Computed values

Co2SnO5 in C2/c | PBE+U | volume per atom 11.2 Å3/atom